Calculated properties

m-HfO2, (Al_Hf–Y_Hf) defect complex, charge -1, spin 1/2, about C1 symmetry, nucleus: O with 1 Al at 1.88 Å, 1 Hf at 2.14 Å and 1 Y at 2.53 Å, with the most spin / DFT-HSE06 (remark: this charge is never the stable one) / isotropic ¹⁷O hyperfine coupling a: -57.3 MHz / axial ¹⁷O hyperfine coupling b (A∥ = a + 2b): -85.5 MHz / quadrupole coupling eQVzz/h of ¹⁷O: -9.16 MHz / field-gradient asymmetry η: 0.66 / net spin on the atom (in its Voronoi cell): 0.542 electrons / net s spin on the atom (in its PAW sphere): 0.011 electrons
amorphous In-Ga-Zn oxide (In:Ga:Zn = 1:2:1), H atom (neighbours Ga at 1.56 Å (which has 3 O); nearest O at 2.73 and 2.87 Å) at an O vacancy holding one H (charge 0; as H on metal; the missing O was bonded to 1 In and 2 Ga; nearest metals Ga at 1.8 Å, Ga at 2.3 Å, Ga at 3.1 Å, In at 3.4 Å and Ga at 3.5 Å) / LAK on r²SCAN geometries (remark: a learned potential made the glass; this form is never the stable one in HSE06) / net s spin on the atom (in its PAW sphere): 0.004 electrons
gaseous VH4, name: vanadium tetrahydride / binary-encounter-Bethe (BEB) theory on Hartree-Fock orbitals with an ωB97M-V threshold (remark: not checked against measurements) / electron-impact ionization rate coefficient (Maxwellian electrons, kT = 2 eV): 1.1e-16 m³/s
diffusion of the pair of substitutional S and a vacancy on Si sites along the (111) twin boundary in MnP-type NiSi / RPBE (remark: not checked against measurements) / segregation energy from the same defect in bulk NiSi (negative if bound): -1.03 eV
bare β-Si3N4 (0001) surface, C atom (in C8H12Pt; bonded to 2 H and C, and to Si of the surface) of reacted Pt(MeCp)Me3 (split into C9H15Pt (on N and Si) and H (on N)), areal coverage of 0.67 per square nanometer / HSE06 ΔSCF on r²SCAN+rVV10 geometries (remark: its lab check passed, but had no case like this; the surface is metastable, as it has a lower form; other products may be lower) / core-level C 1s binding energy (from the vacuum level of the adsorbate-free surface, calibrated to one measured line): 290.32 eV
4H-SiC in P6_3mc, hexagonal, (O_C–Sc_Si) defect complex, hk configuration, C(h) and Si(k) sites, total magnetic moment 1 μ_B for q = 0 and 0 μ_B for q = -1 / DD-r²SCAN + one-dimensional multiphonon theory with HSE06 coupling (remark: such values missed their lab check badly, and real capture can be far faster) / direct multiphonon capture cross-section at 300 K (electron capture at charge 0): 7.9e-15 cm²
outward diffusion of H at the Mo/Si-terminated tetragonal MoSi2(110) surface, H_sub → H_ads without quantum tunneling, 1.9 atoms nm⁻², minimum-energy sites, subsurface site taken within the first 2.15 Å / r²SCAN+rVV10 + harmonic transition-state theory on rescaled rev-vdW-DF2 geometries and vibrations (remark: not checked against measurements) / log10 of the rate constant in s⁻¹ (200 °C): 11.1 / log10 of the rate constant in s⁻¹ (300 °C): 11.5 / log10 of the rate constant in s⁻¹ (400 °C): 11.7
second intermediate in the aqueous cleavage of the Si-Sb bond of SiF3-SbH2 (a cluster model of antimony-doped silicon) by F⁻, 3 further explicit waters, etchant at 1 mol/L, associative path; at this point: adduct / B3LYP-D4/C-PCM / Si-Sb distance (bond to the leaving group): 2.690 Å / Si-O distance (new bond): 1.980 Å / angle between the new bond and the bond to the leaving group: 90 degrees
α-cristobalite SiO2(101) surface with 4.9 single silanol groups per nm², band of the Si-O stretch of OH bonded to Si (mixed with the bend of OH bonded to Si; motion of the slab's own bonds; the higher in wavenumber of 2 such; one mode per cell) at the reacting site before the step O-HfCl2(OH)* + H2O → O-HfCl(OH)2* + HCl (earlier: HfCl4 binds at O-H and loses Cl as HCl, then H2O replaces the grafted group's Cl with OH, releasing HCl), 1.6 nm² supercell / rev-vdW-DF2 (remark: such values missed their lab check in r2SCAN+rVV10) / harmonic wavenumber: 977 cm-1
hydrogen-terminated silicon (100)-(2×1) with one hydrogen atom at each end of every dimer, band of the C-C stretch of CH3 bonded to C (the highest in wavenumber of 3 such; 3 modes per cell) at the reacting site after the step Si-H* + Hf(NEt2)4 → Si-Hf(NEt2)3* + HNEt2, 1.2 nm² supercell / rev-vdW-DF2 (remark: not checked against measurements; the product may have lower forms) / infrared intensity (per cell, field normal to the surface): 1.3 km/mol
c-BP, point defect Pt_i, chemical potentials referenced to the elemental phases / DFT-HSE06 (remark: a lower state may be missing; a hybrid suits this metal reservoir poorly; not checked against measurements) / formation energy with Fermi level in mid gap: 6.36 eV / most stable charge with Fermi level in mid gap: 0.00 e / formation energy with Fermi level at valence band top (charge +2): 5.85 eV / formation energy with Fermi level at valence band top (charge +1): 5.97 eV / formation energy with Fermi level at valence band top (charge 0): 6.36 eV
TiSi2 in P6_222, hexagonal, C40-type, [0001] tensile loading, transverse and shear stresses relaxed / DFT-r2SCAN / lowest phonon frequency (over a small supercell's wavevectors without the translations, negative if imaginary, at 10% tensile strain): 2.46 THz